DFT results

Task: estimate the DFT (r2SCAN) result for Ca at the Ta position (Ca_Ta) in tantalum(V) nitride (Ta3N5) in Cmcm, no. 63 (Wyckoff 4c, CN = 6 (N), d_avg = 2.08 Å) (remark: this charge state isn't settled).
Answer: Bader charge of the Ca atom (defect charge +1) 1.52 e, Bader charge of the Ca atom (defect charge 0) 1.51 e and Bader charge of the Ca atom (defect charge -3) 1.46 e